monoclinic Cu2AgCo [C2/m], +1% biaxial strain parallel to (001) by GGA-PBE → a-axis length 8.752 Å, unit-cell edge length b 2.653 Å, cell parameter along the c axis 4.692 Å, crystallographic density Dx 9.102 g/cm3, mean nearest-neighbour (NN) spacing 2.587 Å, shortest center-to-vertex distance in the Co coordination polyhedron 2.583 Å
rhombohedral Al2InScO6 [R3], +2% biaxial strain parallel to (11-20) by GGA-PBEsol (remark: without LO-TO splitting) → maximum zone-center phonon frequency (no LO-TO splitting) 662 cm⁻¹